Task: estimate the r²SCAN+rVV10 with HSE06 band edges result for an As-for-Se substitution in monoclinic lanthanum diselenide (LaSe₂) [P2₁/c] (crystallographic site 4e at (0.5, 0.68, 0.38), synthesis conditions most favoring the defect).
Answer: formation energy with Fermi level in mid gap 0.04 eV

Q: What does r²SCAN with HSE06 band edges give for a S-for-O substitution in α-strontium orthophosphate [R3̄m] (6c site (0, 0, 0.33), most favorable growth conditions for this defect)?
A: The formation energy with Fermi level in mid gap is 1.30 eV.

Q: What does r²SCAN+rVV10 with HSE06 band edges give for a S self-interstitial in monoclinic Ba₂TiS₄ [P2₁/m] (at the chemical potential limit most favorable to the defect)?
A: The formation energy with Fermi level in mid gap is 0.54 eV.

Q: What does r²SCAN with HSE06 band edges give for Sb on Te's site in OsTe2 [Pnnm] (in the growth that favours it most) (remark: further charges may be stable)?
A: The formation energy with Fermi level in mid gap is 0.14 eV.

Q: What does r²SCAN with HSE06 band edges give for a F-for-S substitution in laurite (ruthenium disulphide) (at the chemical potential limit most favorable to the defect)?
A: The formation energy with Fermi level in mid gap is 0.73 eV.

Task: estimate the r²SCAN+rVV10 with HSE06 band edges result for a Ho-for-Ba substitution in trigonal BaMg₂P₂ [P3̄m1] (at the chemical potential limit most favorable to the defect).
Answer: formation energy with Fermi level in mid gap 0.38 eV

Task: estimate the r²SCAN with HSE06 band edges result for Si on P's site in BaPt2P3 [P21/c] (site 4e at 0.28 0.62 0.58, in the growth that favours it most) (remark: further charges may be stable).
Answer: formation energy with Fermi level in mid gap 0.65 eV

Q: What does r²SCAN with HSE06 band edges give for a H interstitial defect in monoclinic Hf₃SnO₈ [P2] (at the chemical potential limit most favorable to the defect) (remark: further charges may be stable)?
A: The formation energy with Fermi level in mid gap is 0.42 eV.

Task: estimate the r²SCAN with HSE06 band edges result for a Sr-for-Ag substitution in tetragonal AgCuGa₂Se₄ [I4̄] (at the chemical potential limit most favorable to the defect).
Answer: formation energy with Fermi level in mid gap 1.69 eV

Task: estimate the r²SCAN+rVV10 with HSE06 band edges result for a Ni-for-Zn substitution in hexagonal La₃ZnGaSe₇ [P6₃] (at the chemical potential limit most favorable to the defect).
Answer: formation energy with Fermi level in mid gap -0.39 eV

Task: estimate the r²SCAN with HSE06 band edges result for a Tm-for-Ca substitution in rhombohedral CaSc₂TiO₆ [R3] (at the chemical potential limit most favorable to the defect) (remark: further charges may be stable).
Answer: formation energy with Fermi level in mid gap -1.33 eV

Q: What does r²SCAN with HSE06 band edges give for a Gd-for-Cu substitution in cubic Cu₆SnWSe₈ [F4̄3m] (at the chemical potential limit most favorable to the defect) (remark: further charges may be stable)?
A: The formation energy with Fermi level in mid gap is 1.87 eV.

Q: What does r²SCAN+rVV10 with HSE06 band edges give for interstitial H in Sr3SiO [Pnma] (in the growth that favours it most) (remark: further charges may be stable)?
A: The formation energy with Fermi level in mid gap is 0.86 eV.

Q: What does r²SCAN+rVV10 with HSE06 band edges give for a Br-for-Se substitution in orthorhombic Sc₂TeSe₂ [Immm] (at the chemical potential limit most favorable to the defect)?
A: The formation energy with Fermi level in mid gap is 0.03 eV.

Task: estimate the r²SCAN with HSE06 band edges result for a Mg-for-Ho substitution in trigonal Li₃HoSb₂ [P3̄m1] (at the chemical potential limit most favorable to the defect).
Answer: formation energy with Fermi level in mid gap 0.40 eV

Task: estimate the r²SCAN with HSE06 band edges result for an Al-for-Si substitution in monoclinic CaGeSiO₅ [C2/c] (at the chemical potential limit most favorable to the defect) (remark: further charges may be stable).
Answer: formation energy with Fermi level in mid gap 0.61 eV

Task: estimate the r²SCAN with HSE06 band edges result for a Si-for-Ga substitution in monoclinic Ag₂Ga₂SeS₃ [C2] (at the chemical potential limit most favorable to the defect).
Answer: formation energy with Fermi level in mid gap 0.43 eV

Task: estimate the r²SCAN with HSE06 band edges result for a P-for-S substitution in orthorhombic Ag₈GeS₆ [Pna2₁] (at (0.12, 0.27, -0.01) on Wyckoff site 4a, growth optimized to form this defect).
Answer: formation energy with Fermi level in mid gap 0.95 eV

Task: estimate the r²SCAN with HSE06 band edges result for a Tm-for-Y substitution in tetragonal barium yttrium tantalate (Ba₂YTaO₆) [I4/m] (at the chemical potential limit most favorable to the defect) (remark: further charges may be stable).
Answer: formation energy with Fermi level in mid gap 0.10 eV

Q: What does r²SCAN+rVV10 with HSE06 band edges give for F on Se's site in AgCuZnSnSe4 [I-4] (in the growth that favours it most)?
A: The formation energy with Fermi level in mid gap is 1.36 eV.

Task: estimate the r²SCAN+rVV10 with HSE06 band edges result for Si on Al's site in CuZn2AlTe4 [I-42m] (in the growth that favours it most).
Answer: formation energy with Fermi level in mid gap 1.04 eV

Q: What does r²SCAN with HSE06 band edges give for the Sb vacancy in cubic Na₃SbO₃ [I4̄3m] (at the chemical potential limit most favorable to the defect) (remark: further charges may be stable)?
A: The formation energy with Fermi level in mid gap is 5.15 eV.

Q: What does r²SCAN with HSE06 band edges give for S vacancy in LaS2 [Pnma] (site 4c at 0.39 0.25 0.14, in the growth that favours it most)?
A: The formation energy with Fermi level in mid gap is 0.74 eV.

Q: What does r²SCAN with HSE06 band edges give for a H interstitial defect in lutetium aluminum garnet (Lu₃Al₅O₁₂) (at the chemical potential limit most favorable to the defect)?
A: The formation energy with Fermi level in mid gap is 1.42 eV.

Task: estimate the r²SCAN with HSE06 band edges result for F on O's site in CsTa3O6(SeO3)2 [P-3m1] (site 6i at 0.17 0.83 0.39, in the growth that favours it most).
Answer: formation energy with Fermi level in mid gap -0.28 eV

Task: estimate the r²SCAN with HSE06 band edges result for Mg on La's site in La2Ag2O2TeSe [P4mm] (site 1b at 0.5 0.5 0.6, in the growth that favours it most).
Answer: formation energy with Fermi level in mid gap 0.86 eV

Q: What does r²SCAN+rVV10 with HSE06 band edges give for C on As's site in BeCdSn2As4 [I-4] (in the growth that favours it most)?
A: The formation energy with Fermi level in mid gap is 2.45 eV.

Task: estimate the r²SCAN with HSE06 band edges result for a Ge-for-As substitution in alpha-magnesium arsenide (at (0, 0, 0) on Wyckoff site 8a, growth optimized to form this defect).
Answer: formation energy with Fermi level in mid gap 1.05 eV

Task: estimate the r²SCAN with HSE06 band edges result for Al vacancy in CuAlTeSe [Cc] (in the growth that favours it most) (remark: further charges may be stable).
Answer: formation energy with Fermi level in mid gap 1.03 eV

Q: What does r²SCAN+rVV10 with HSE06 band edges give for Te on Bi's site in tetradymite-type Bi2Te2Se [R-3m] (in the growth that favours it most)?
A: The formation energy with Fermi level in mid gap is 0.45 eV.

Q: What does r²SCAN+rVV10 with HSE06 band edges give for a Ni-for-Sn substitution in monoclinic Cu₂HgSnTe₂Se₂ [C2] (at the chemical potential limit most favorable to the defect)?
A: The formation energy with Fermi level in mid gap is 0.79 eV.

Q: What does r²SCAN with HSE06 band edges give for interstitial H in CuCdGaS3 [Cm] (in the growth that favours it most)?
A: The formation energy with Fermi level in mid gap is 1.55 eV.